DFT results

the reaction Ru(PhEt)(chd)* + O* → Ru(chd)* + cyclo[C(CH2CH3)CH(O)CHCHCHCH]* on Ru(10-15) (PhEt: ethylbenzene, chd: 1,3-cyclohexadiene) was studied in rev-vdW-DF2 (remark: the saddle is only one stage's, and another may be higher; the barrier may be far too high, as the path may not begin at the reactant's lowest pose; the path may not begin at the reactant's pose; DFT didn't follow the whole path), where its Ru-C distance in the transition state (breaking bond) equals 2.21 Å, its C-O distance in the transition state (forming bond) equals 1.78 Å, its magnitude of the transition state's imaginary frequency (rigid slab) equals 446 cm-1, its net Bader charge on the adsorbate in the transition state equals -1.09 e and its zero-point correction to the forward barrier equals 0.02 eV. rock-salt MgO with 1 Be for Mg in 16 formula units ((001) film at -1% biaxial strain, space group Cm, pseudocubic axes a ≤ b) was studied in DFT-LDA (remark: not checked against measurements), where its lattice constant a equals 4.105 Å, its lattice constant b equals 4.105 Å, its lattice constant c equals 4.172 Å, its volume per formula unit equals 17.58 Å³ and its largest deviation of a cell angle from 90° equals 0.2 degrees. Within transition-state theory on r2SCAN+rVV10, tricarbonyl(2,3-dimethylbutadiene)ruthenium adsorbed on a full inhibitor layer of butylphosphonic acid (bound by BuPO3H2 + OH* → PC4H10O3* + H2O; 3.4 per nm²), less one molecule per cell, on amorphous SiO2 with 4.1 OH per nm² (1.45 nm² cell) (remark: not checked against measurements; one patch of a glass that a learned potential made; the slab has a lower form; with estimated vibrations) is found to have a Arrhenius activation energy of molecular desorption (250 °C) of 0.71 eV, a log10 of the prefactor of molecular desorption in s⁻¹ (250 °C) of 18.4, a log10 of the rate constant of molecular desorption in s⁻¹ (150 °C) of 10.0, a log10 of the rate constant of molecular desorption in s⁻¹ (250 °C) of 11.6 and a log10 of the rate constant of molecular desorption in s⁻¹ (350 °C) of 12.7. TiO₂ (rutile) ((100) film clamped to the lattice of RuO2, space group Pnn2, the ideal rutile cell's axes) was studied in PBEsol on r2SCAN+rVV10 geometries (remark: not checked against measurements), where its mean Born effective charge of Ti along a equals 6.43 e, its mean Born effective charge of Ti along b equals 6.23 e, its mean Born effective charge of Ti along c equals 6.66 e, its mean Born effective charge of O along a equals -3.21 e, its mean Born effective charge of O along b equals -3.12 e and its mean Born effective charge of O along c equals -3.33 e. Within B2GP-PLYP-D3(BJ)//ωB97X-D3(BJ), the gas-phase dissociative electron attachment e⁻ + ZrCl3(NMe2) → ZrCl2(NMe2) + Cl⁻ (remark: not checked against measurements) is found to have a thermochemical threshold energy at 0 K of 1.55 eV. Within transition-state theory on rev-vdW-DF2//r2SCAN+rVV10, the reaction C2H5* + H* → C2H6(g) (recombinative desorption) at an adatom and the nearest rest atom (N-C2H5 and Ga-H) on GaN(0001)-(2×2) with N_ad atoms on an otherwise H-covered surface (1.05 nm² supercell) (remark: r2SCAN+rVV10 missed its lab check on barriers; the reference surface relaxed to a lower form) is found to have a log10 of the rate constant of crossing the barrier in s⁻¹ (700 °C) of -2.7, a log10 of the rate constant of crossing the barrier in s⁻¹ (900 °C) of 0.5 and a log10 of the rate constant of crossing the barrier in s⁻¹ (1100 °C) of 2.8. interstitial O at the metastable form of the coincidence interface of Al3Sc(111) with N-terminated wurtzite AlN(000-1) (most stable interstitial configuration, interfacial area of 1.16 nm² per solute, 4:13 surface-cell matching, rotated 13.9°, strains of 3.2% and 3.2% applied to AlN) was studied in r²SCAN (remark: not checked against measurements; an idealized interface, with no sites tried inside the AlN; the clean interface may be only metastable), where its segregation energy from an interstitial site in bulk Al3Sc (negative if bound) equals -2.13 eV. gaseous TeCl(SH) was studied in PBE0-D3(BJ), where its Te-Cl distance (centre to ligand) equals 2.346 Å, its Te-S distance (centre to ligand) equals 2.345 Å, its intrinsic atomic orbital charge on the central Te equals 0.44 e and its Bader charge on the central Te equals 0.72 e. An O atom (bonded to 1 In and 3 Zn; 2.55 Å from the defect) at interstitial H (charge -1; as H on metal; nearest metals Zn at 1.7 Å, Zn at 1.7 Å, Zn at 1.8 Å, Zn at 2.8 Å and In at 3.2 Å) in amorphous indium zinc oxide with an atomic In:Zn ratio of 1:2 was studied in HSE06 on r2SCAN geometries (remark: such values missed their lab check; a learned potential made the glass; it may ionize in a larger cell; usually not the lowest form at this charge), where its quadrupole coupling C_Q of ¹⁷O equals 1.42 MHz. Within r²SCAN, the Siᵢ defect in boron carbide [Cm, No. 8] (remark: the spin is unsure; a lower state may be missing) is found to have a unpaired electrons (charge +4) of 0.0, a unpaired electrons (charge +2) of 0.0, a unpaired electrons (charge -1) of 1 and a local moment on the Si atom (charge -1, in its PAW sphere) of -0.01 μB. A surface Al atom (bonded to 6 Ru and 3 Al, and to 2 C and Cr of the adsorbate; 0.1 Å below the adsorbate-free surface's top heavy atom; one of 2 alike) beside intact adsorbed Cr(CO)6 on bare RuAl(110) surface (adsorption density 1.00 nm⁻²) was studied in RPBE ΔSCF on r2SCAN+rVV10 geometries (remark: its lab check passed, but had no case like this; its calibration, in a metal, may not carry over; at best metastable, as a reacted form is lower), where its core-level Al 2p3/2 binding energy (from the Fermi level, calibrated to one measured line) equals 72.39 eV. anatase TiO₂(101) after O-to-Cl exchange of 0.9 O atoms/nm² (2 Cl per O removed), starting from the clean surface (1.16 nm² supercell) was studied in r2SCAN+rVV10 (remark: from a provisional projection), where its mean Cl-Ti ICOHP (added Cl bonded to 2 Ti) equals -2.77 eV and its mean Cl-Ti bond order ICOBI (added Cl bonded to 2 Ti) equals 0.50.